Calculated properties

## 3C-silicon carbide, carbon-aluminum pair (C_Si–Al_Si), 3C polytype, charge 0, spin 1/2, about Cs symmetry, nucleus: Si with 4 C at 1.88 to 1.93 Å, 3.31 Å from the atom with the most spin, mean of 2 alike
r2SCAN on HSE06 geometries results
remark: the isotropic part lacks core polarization
²⁹Si Fermi contact term: 5.74 MHz
²⁹Si anisotropic hyperfine parameter b (with A∥ = a + 2b): -0.25 MHz

## tungsten (space group No. 229), Hf solute
r²SCAN results
remark: this method missed its lab check on differences between solutes
equilibrium E_a for diffusion via vacancies, from the ground-state site: 5.41 eV

## titanium monosilicide (space group No. 62), tantalum substituting for silicon
optB86b-vdW on r2SCAN geometries results
remark: not checked against measurements
heat of solution of tantalum (references: bulk Ta and bulk Si): 3.36 eV

## gas-phase formation of MoO2(SiCl3)I and HI from MoO2I2 and SiHCl3 by silylation
r2SCAN-D4//ωB97X-D3(BJ) results
remark: not checked against measurements; a species has a lower, rearranged form
molar reaction enthalpy Δ_rH at T = 298 K: 125.9 kJ mol⁻¹

## Si2N2O (space group Cmc21), C migration by the interstitial mechanism, path: the lowest for long-range travel, charge 0
GGA-PBEsol results
remark: a rival form or path lies close; not checked against measurements
pressure derivative of the migration barrier, dE_m/dP: 3.4 Å3
slope of migration energy vs. tensile biaxial strain in the (001) plane: -61 meV/%
strain sensitivity of the diffusion (migration) barrier, ∂E_m/∂ε, uniaxial stress along [100], tension positive: -49 meV/%

## alpha-quartz germania, fluorine-aluminum pair (F_O–Al_Ge), charge +1, spin 1/2, about C1 symmetry, nucleus: Ge with 4 O at 1.73 to 1.75 Å, 4.03 Å from the atom with the most spin
r2SCAN on HSE06 geometries results
remark: HSE06, which gave the structure, may spread the hole too far
⁷³Ge quadrupolar coupling constant: 9.83 MHz
integrated spin magnetization in the atom's Voronoi volume: -0.002 electrons

## zinc-blende boron nitride, hydrogen-magnesium pair (H_i–Mg_B), lowest-energy configuration for each charge state
DD-r2SCAN results
remark: not checked against measurements
defect relaxation volume for q = 0: 12.1 Å3
rate of change of formation energy with (001) in-plane biaxial tensile strain at charge 0: -487 meV/%
lowest slope of formation energy vs. tensile strain among defect orientations, uniaxial stress along [110], charge 0: -266 meV/%
rate of change of the formation energy with uniaxial-stress tensile strain along [110], q = 0, highest value over orientations: -226 meV/%

## non-crystalline In–Ga–Zn oxide with [In]:[Ga]:[Zn] = 1:3:6, O atom (neighbours Zn at 1.85 Å (which has 3 O), Ga at 1.96 Å (5 O), Zn at 1.98 Å (4 O), Zn at 2.10 Å (4 O); 3.27 Å from the defect) at an O vacancy (charge 0; the missing O was bonded to 4 Zn; nearest metals Zn at 1.6 Å, Zn at 1.8 Å, Zn at 1.9 Å, Zn at 2.6 Å and Ga at 3.5 Å)
r2SCAN ΔSCF results
remark: not checked against measurements; a learned potential made the glass
O 1s core-level binding energy shift relative to the O average in the defect-free film: -0.32 eV

## a-InGaZnO4 (cooling rate 270 K/ps), In atom (bonded to 5 O; 2.06 Å from the defect) at an O vacancy (charge +2; the missing O was bonded to 1 In and 2 Ga; nearest metals Ga at 2.0 Å, In at 2.1 Å, In at 2.8 Å, Ga at 3.0 Å and Ga at 3.1 Å)
r²SCAN results
remark: not checked against measurements; a learned potential made the glass; without the cell's charged background, about 0.2 eV higher per unit of positive charge; with the core hole its sign may differ
initial-state In 1s core-level shift (CLS) from the mean In binding energy in the defect-free film: 0.65 eV
In 1s BE shift (initial state only, same atom, defective minus pristine): 0.32 eV

## (101)-oriented alpha-cristobalite SiO2 with 4.9 Q3 Si-OH surface sites per nm², band of the C-C stretch of CH2 bonded to C and Si (mixed with the C-C stretch of CH3 bonded to C; one mode per cell) at the reacting site after the step O-H* + Si(nPr)(OMe)3 → O-Si(nPr)(OMe)2* + MeOH, cell area 1.6 nm²
rev-vdW-DF2 results
remark: such values missed their lab check in r2SCAN+rVV10; the product may have lower forms
harmonic vibrational frequency: 870 cm-1

## vacuum-separated Hf0.5Zr0.5O2 (110) slab containing 6 cation planes and constructed from the tetragonal structure (space group P42/nmc), indexed with a = 3.6 Å, b = 3.6 Å, c = 5.2 Å, Hf and Zr on alternating planes, each surface with 1 × (2 Cl in place of one O) per 26 Å²
r2SCAN+rVV10 results
remark: not checked against measurements; the film left that phase as it relaxed, and what it became depends on the search; the k-mesh can miss a band edge
IE (higher-E_vac face): 8.35 eV
ionisation energy on the lower-vacuum-level side: 8.24 eV
electron affinity (EA) at the higher-vacuum-level face: 5.02 eV
electron affinity E_ea of the termination with the lower vacuum energy: 4.92 eV

## O_i near the a-HfO2/a-Al2O3 interface, layer: amorphous Al2O3, distance from interface 1: 5.5 Å, bonded atoms: 1 Al + 1 O (charge +1), 3 Al (charge -2)
HSE results
remark: one site in one model
net magnetic moment (spin only) in charge state 0: 0.00 μ_B
nearest-neighbor distance of the O atom, to O, charge state 0: 1.488 Å
q_IAO(O), charge state 0: -0.47 e

## substitutional F at the O site in a-InGaZnO with In:Ga:Zn = 5:1:3, O site originally coordinated by Zn (1.99 Å) and two In (2.05 and 2.09 Å)
HSE results
remark: a learned potential made the glass; not checked against measurements; one site in one model
Fermi level, counted upwards from the conduction band minimum, at which the ion takes two electrons and parts into a neutral O vacancy and a distant ion (charge +1): 0.49 eV

## ferroelectric Pca2_1 Hf0.5Zr0.5O2(001) film sandwiched between Ta-terminated TaN(111) electrodes under short-circuit conditions, film: 8 cation layers of ordered alloy, electrodes: rock-salt TaN strained to film, model: abrupt and single-domain, P reference: cubic fluorite, top interface: 1/2 O added per outermost cation, P direction: toward top
r2SCAN+rVV10 results
remark: not checked against measurements; an electrode reconstructed
out-of-plane electric field in the film (negative when opposite to the polarization): 0.4 MV/cm

## amorphous In-Ga-Zn oxide (In:Ga:Zn = 3:1:1), Zn atom (neighbours O at 1.88, 1.91, 2.03 and 2.13 Å; nearest metal Ga at 3.01 Å), defect-free, quenched sample 8
LAK ΔSCF on r2SCAN geometries results
remark: not checked against measurements; a learned potential made the glass
Zn 2p core-level binding energy shift relative to the Zn average in the defect-free film: 0.19 eV

## a single Re adatom on bare InP(110), including any reaction with the surface
rev-vdW-DF2 results
remark: the same calculation in r2SCAN+rVV10 missed its lab check; it reacts with the surface, and a lower structure may well be missing
binding energy relative to the free atom (positive = bound): 5.07 eV